Q: What does LAK on r2SCAN geometries give for an O atom (bonded to 3 Ga; 3.59 Å from the defect) at an O vacancy holding two H (charge +2; as one H on metal and a hydroxyl; the missing O was bonded to 3 Ga; nearest metals Ga at 1.9 Å, Ga at 2.0 Å, Ga at 2.1 Å, Zn at 3.0 Å and Ga at 3.1 Å) in non-crystalline Ga-Zn oxide of metal composition Ga:Zn = 5:1 (remark: such values missed their lab check; a learned potential made the glass)?
A: The quadrupole coupling C_Q of ¹⁷O is 5.15 MHz.

Q: What does HSE06 on r2SCAN geometries give for an O atom (bonded to 2 In and 2 Ga; 3.39 Å from the defect) at an O vacancy with one H 3.5 Å away (charge -1; as H on metal; the missing O was bonded to 2 In and 1 Zn; the metals nearest to the vacant site are In at 1.6 Å, Zn at 1.7 Å, Zn at 1.8 Å, In at 3.6 Å and Zn at 4.0 Å) in amorphous 2:1:2 indium-gallium-zinc oxide (remark: such values missed their lab check; a learned potential made the glass; metals trap two of the electrons, and in HSE06 such forms are almost never as stable as charge +1)?
A: The quadrupole coupling C_Q of ¹⁷O is 1.78 MHz.

Q: What does LAK on r2SCAN geometries give for an O atom (bonded to 1 In and 2 Ga; 2.85 Å from the defect) (the lower in coupling of 2 such) at an O vacancy holding two H (charge +2; as one H on metal and a hydroxyl; the missing O was bonded to 3 Ga; nearest metals Ga at 1.9 Å, Ga at 1.9 Å, Ga at 3.1 Å, Ga at 3.8 Å and Ga at 3.9 Å) in non-crystalline In-Ga oxide of metal composition In:Ga = 1:5 (remark: such values missed their lab check; a learned potential made the glass)?
A: The quadrupole coupling C_Q of ¹⁷O is 4.57 MHz.

Q: What does r2SCAN meta-GGA give for an O atom (bonded to 2 Ga and 1 Zn; 4.00 Å from the defect) at an O vacancy (charge 0; the missing O was bonded to 1 In, 1 Ga and 1 Zn; nearest metals Ga at 1.5 Å, In at 1.6 Å, Zn at 2.2 Å, Ga at 3.3 Å and Ga at 3.6 Å) in amorphous In-Ga-Zn oxide (In:Ga:Zn = 1:4:1) (remark: such values missed their lab check; a learned potential made the glass)?
A: The quadrupole coupling C_Q of ¹⁷O is 4.39 MHz and the field-gradient asymmetry η is 0.89.

Task: estimate the r2SCAN with semicore states result for an O atom (bonded to 1 In and 2 Ga at 1.84 to 2.32 Å) in amorphous In-Ga oxide (In:Ga = 1:2) (defect-free, quenched sample 3) (remark: such values missed their lab check; a learned potential made the glass).
Answer: quadrupole coupling C_Q of ¹⁷O 4.98 MHz

Q: What does HSE06 on r2SCAN geometries give for an O atom (bonded to 3 Ga; 3.50 Å from the defect) at an O vacancy with one H 2.6 Å away (charge -1; as H on metal; the missing O was bonded to 4 Ga; the metals nearest to the vacant site are Ga at 1.5 Å, Ga at 1.8 Å, Ga at 2.3 Å, Ga at 2.3 Å and Ga at 3.3 Å) in amorphous Ga2O3 (remark: such values missed their lab check; a learned potential made the glass; metals trap two of the electrons)?
A: The quadrupole coupling C_Q of ¹⁷O is 7.27 MHz.

Task: estimate the r2SCAN meta-GGA result for an O atom (bonded to 3 In and 1 Zn; 3.67 Å from the defect) at an O vacancy with one H 4.2 Å away (charge -1; as H on metal; the missing O was bonded to 1 In and 2 Ga; the metals nearest to the vacant site are Zn at 1.7 Å, In at 1.8 Å, In at 2.3 Å, In at 2.4 Å and Ga at 3.5 Å) in amorphous 4:1:1 indium-gallium-zinc oxide (remark: such values missed their lab check; a learned potential made the glass; metals trap two of the electrons, and in HSE06 such forms are almost never as stable as charge +1).
Answer: quadrupole coupling C_Q of ¹⁷O 2.12 MHz and field-gradient asymmetry η 0.36

Q: What does r2SCAN with semicore states give for an O atom (bonded to 4 In at 2.12 to 2.26 Å) in non-crystalline In-Ga oxide of metal composition In:Ga = 3:1 (no defects, quench #8) (remark: such values missed their lab check; a learned potential made the glass)?
A: The quadrupole coupling C_Q of ¹⁷O is 2.25 MHz.

Q: What does r2SCAN meta-GGA give for an O atom (bonded to 1 In, 1 Ga and 1 Zn; 3.77 Å from the defect) at an O vacancy (charge +2; the missing O was bonded to 2 In, 1 Ga and 1 Zn; nearest metals In at 2.3 Å, Zn at 2.3 Å, In at 2.9 Å, Ga at 2.9 Å and Ga at 3.4 Å) in amorphous 2:3:1 indium-gallium-zinc oxide (remark: such values missed their lab check; a learned potential made the glass; the sign means little, as η is near 1)?
A: The quadrupole coupling C_Q of ¹⁷O is 3.57 MHz and the field-gradient asymmetry η is 0.94.

Q: What does r2SCAN meta-GGA give for an O atom (of a hydroxyl; neighbours In at 2.21 Å (which has 5 O), In at 2.25 Å (6 O), In at 2.45 Å (6 O); H at 0.975 Å; 0.98 Å from the defect) at interstitial H (charge +1; as a hydroxyl; nearest metals In at 2.6 Å, In at 2.6 Å, In at 2.6 Å, In at 2.7 Å and Zn at 2.8 Å) in non-crystalline In-Zn oxide of metal composition In:Zn = 2:1 (remark: such values missed their lab check; a learned potential made the glass; includes a lasting rearrangement of the glass)?
A: The quadrupole coupling C_Q of ¹⁷O is -6.36 MHz and the field-gradient asymmetry η is 0.33.

Q: What does r2SCAN meta-GGA give for an O atom (bonded to 2 In, 1 Ga and 1 Zn; 3.39 Å from the defect) at interstitial H (charge +1; as a hydroxyl; nearest metals Ga at 2.4 Å, In at 2.6 Å, Ga at 2.7 Å, Ga at 3.1 Å and Ga at 3.2 Å) in amorphous 3:2:1 indium-gallium-zinc oxide (remark: such values missed their lab check; a learned potential made the glass; includes a lasting rearrangement of the glass; the sign means little, as η is near 1)?
A: The quadrupole coupling C_Q of ¹⁷O is -4.11 MHz and the field-gradient asymmetry η is 0.93.

Q: What does r2SCAN meta-GGA give for an O atom (bonded to 1 In and 2 Ga; 3.11 Å from the defect) at an O vacancy holding two H (charge 0; as two H on metals; the missing O was bonded to 3 Ga; nearest metals Ga at 1.6 Å, Ga at 2.1 Å, Ga at 2.4 Å, In at 3.3 Å and Ga at 3.4 Å) in amorphous In-Ga oxide (In:Ga = 1:1) (remark: such values missed their lab check; a learned potential made the glass; includes a lasting rearrangement of the glass)?
A: The quadrupole coupling C_Q of ¹⁷O is 5.71 MHz and the field-gradient asymmetry η is 0.55.